Calculated properties

With DFT (r2SCAN), we obtain for tetragonal (P42/nmc) ZrO2 with Ta on 12.5% of the cation sites and N on 6.25% of the anion sites (stress-free, one quasi-random Zr28Ta4O60N4 cell) (remark: not checked against measurements) a mean optical permittivity of 5.30.

Calculations on an O atom (neighbours Zn at 1.95 Å (which has 4 O), Zn at 1.98 Å (4 O), Zn at 1.99 Å (3 O), Zn at 2.00 Å (4 O); 2.34 Å from the defect) at an O vacancy (charge 0; the missing O was bonded to 1 In and 3 Zn; nearest metals In at 1.5 Å, Zn at 1.8 Å, Zn at 1.9 Å, Zn at 2.6 Å and Zn at 3.0 Å) in amorphous In-Ga-Zn oxide (In:Ga:Zn = 5:1:6) (1 eV broadening, energy scale calibrated to ZnO's measured peak) with r2SCAN with a full core hole (remark: such values missed their lab check; a learned potential made the glass) yield an onset of the O K-edge absorption (where the cross-section reaches 0.25 Mb) of 531.75 eV, a centroid of the O K-edge absorption (over 528 to 548 eV) of 538.50 eV, a peak energy of the O K-edge absorption (1st of 2 peaks) of 535.9 eV and a peak energy of the O K-edge absorption (2nd of 2 peaks) of 540.9 eV.

With HSE06 on r2SCAN geometries, we obtain for an H atom (of a hydroxyl; nearest O at 0.997 and 1.67 Å; its O has In at 2.27 Å (which has 5 O), In at 2.31 Å (6 O), In at 2.31 Å (5 O)) at interstitial H (charge -1; as a hydroxyl; nearest metals In at 2.6 Å, In at 2.6 Å, Ga at 2.7 Å, Ga at 2.8 Å and In at 2.8 Å) in a-InGaZnO4 (low density, 5.24 g/cc) (remark: such values missed their lab check, which had only other elements; a learned potential made the glass; metals trap two of the electrons, and in HSE06 such forms are almost never as stable as charge +1) a quadrupole coupling C_Q of ²H of 0.201 MHz and a field-gradient asymmetry η of 0.03.

With a collision-limit estimate on PBE0-D3(BJ), we obtain for the gas-phase reaction AlMe(OH)2 → Al(OH)2 + Me (remark: not checked against measurements) a log10 of an upper bound on the high-pressure rate constant in s⁻¹ (200 °C) of -19.7, a log10 of an upper bound on the high-pressure rate constant in s⁻¹ (300 °C) of -13.2 and a log10 of an upper bound on the high-pressure rate constant in s⁻¹ (400 °C) of -8.6.

Calculations on a freestanding 1.17 nm (10-10) film of Ru [P6_3/mmc] (10-layer slab, Ru-terminated on both sides with an as-cut outer interlayer spacing of 0.78 Å, ordered N adlayer on the top surface at 8.7 atoms/nm², transport along [1-210] at 300 K, projected onto atomic spheres) with DFT (r2SCAN) (remark: magnetic here, unlike the bulk, perhaps spuriously; functionals differ widely on its moments) yield a share of the ballistic conductance (layer 6 from the top) of 8.6 %, a share of the ballistic conductance (layer 7 from the top) of 8.5 %, a share of the ballistic conductance (layer 8 from the top) of 9.9 %, a share of the ballistic conductance (layer 9 from the top) of 11.7 % and a share of the ballistic conductance (layer 10 from the top) of 11.4 %.

Calculations on the initial uptake of HfCl4 after the inhibitor hexafluoroacetylacetone (enol) (100 Pa; a layer with a one-molecule gap in each cell wherever it stays) on bare W(110) vs. a-SiO2 (4.1 OH/nm²) (precursor pressure of 10 Pa) with transition-state theory on r2SCAN+rVV10 (no better than guessing on published processes) (remark: this method missed its lab check on sticking probabilities; first steps on ideal surfaces, not a film's selectivity; one patch of a glass that a learned potential made; the slab has a lower form; this approach missed its lab check on selectivity; uptake on W(110) may be too high) yield a log10 of the uptake rate on W(110) over that on SiO2 (150 °C) of 0.0, a log10 of the uptake rate on W(110) over that on SiO2 (250 °C) of 0.0 and a log10 of the uptake rate on W(110) over that on SiO2 (350 °C) of 0.0.

Calculations on Cu-site Sc (ScCu) in theta-CuAl2 [I4/mcm] with DFT (r2SCAN) (remark: not checked against measurements) yield a relaxation volume of 18.5 Å³, a slope of the formation energy with tensile biaxial strain in the (001) plane of -22 meV/% and a slope of the formation energy with tensile strain under uniaxial stress along [100] of -7 meV/%.

With ωB97M-V//ωB97X-D3(BJ), we obtain for gaseous Mo(NtBu)2(NMe2)2 (name: bis(tert-butylimido)bis(dimethylamido)molybdenum) (remark: not checked against measurements) a vertical ionization energy of 7.07 eV, an adiabatic ionization energy of 6.91 eV, an adiabatic electron affinity of 0.53 eV and an anion vertical detachment energy of 1.51 eV.